When AgTlI2 [I4/mcm] (P = 3 GPa) is calculated with DFT (PBEsol) (remark: without LO-TO splitting), the highest-frequency Γ mode without LO–TO splitting is 151 1/cm.